{"compound": "bare (0001)-oriented ruthenium surface", "system": "C atom (in C8H24N4Ta; bonded to 3 H and N; one of 8 alike) of reacted Ta(NMe2)5 (split into C8H24N4Ta (on Ru) and C2H6N (on Ru)), coverage 0.99 × 10¹⁴ cm⁻²", "method": "PBEsol ΔSCF on r2SCAN+rVV10 geometries", "remark": "its lab check passed, but had no case like this; other products may be lower", "core-level C 1s binding energy (from the Fermi level, calibrated to one measured line) [eV]": 285.57}